Pt₈Sr₃Ge (space group R3m, #160) by r²SCAN -> volume 19.7 Å^3/atom
YPSe₃S (space group P-1, #2) by r2SCAN+rVV10 -> principal component of the electric field gradient at the yttrium site -3.71 ×10²¹ V/m², electric field gradient asymmetry η at the yttrium nucleus 0.89, principal component of the electric field gradient at the phosphorus site -1.66 ×10²¹ V/m², electric field gradient asymmetry η at the phosphorus nucleus 0.42, principal component of the electric field gradient at the sulfur site 18.1 ×10²¹ V/m², electric field gradient asymmetry η at the sulfur nucleus 0.14
AgCuPd₂ (space group R3m, #160) by r²SCAN -> unscreened Drude ħω_p 6.32 eV, minimum unscreened plasma energy over polarizations 5.60 eV, −ε′/ε″ (633 nm) 0.46, fraction of incident sunlight absorbed by an opaque specimen 33 %, T_vis of a 10 nm film 27 %, bandwidth of hyperbolic dispersion 0.00 eV
In₂Ni₄ZrHf (space group P-6m2, #187) by r²SCAN -> mean Bader basin volume V_Bader of Hf 14.2 Å³, mean Bader basin volume V_Bader of Zr 14.2 Å³, mean Bader basin volume V_Bader of Ni 15.3 Å³, mean Bader basin volume V_Bader of In 18.2 Å³
InZn₂Hf₃ (space group P4/mmm, #123) by r²SCAN (remark: metallic, and in good metals electrons carry most of the heat) -> electron thermal conductivity k_e at room temperature (WF law) 20 W m-1 K-1, Pugh's ratio B/G 2.40, v_l 3.93 km/s, transverse acoustic velocity 2.03 km/s, average speed of sound 2.28 km/s, Debye temperature θ_D 254 K, κ_ph,min 0.63 W m-1 K-1
ZrCuNS (space group R-3m, #166) by r²SCAN -> principal component of the electric field gradient at the copper site 1.74 ×10²¹ V/m², electric field gradient asymmetry η at the copper nucleus 0.00, magnitude of the Cu quadrupole coupling constant 9.26 MHz, frequency of the uppermost Cu NQR line 4.63 MHz, principal component of the electric field gradient at the zirconium site 3.70 ×10²¹ V/m², electric field gradient asymmetry η at the zirconium nucleus 0.00
Mn4CuAlC2 (space group P-6m2) by r²SCAN -> total magnetic moment per atom 0.00 μ_B/atom
FeV₃Zr₂ (space group R-3m, #166) by r²SCAN -> d ln μ/d ln V of the magnetic moment μ 5.42, bulk modulus B 116 GPa